Compound  Space group  Method  Result
triclinic SrCa<sub>2</sub>CuF<sub>8</sub>  P-1  HSE06  sizes of the largest moments within atomic spheres (Cu) 0.81 μB
trigonal PdRhIrO<sub>6</sub>  P-31c  HSE06  sizes of the largest moments within atomic spheres (Ir) 0.81 μB; sizes of the largest moments within atomic spheres (Pd) 0.47 μB; sizes of the largest moments within atomic spheres (Rh) 0.26 μB; sizes of the largest moments within atomic spheres (O) 0.17 μB
monoclinic Ca<sub>2</sub>N<sub>2</sub>I  C2/c  HSE06  sizes of the largest moments within atomic spheres (N) 0.15 μB
Fr2RbPbF6  Fm-3m  HSE06  sizes of the largest moments within atomic spheres (Pb) 0.19 μB; sizes of the largest moments within atomic spheres (F) 0.10 μB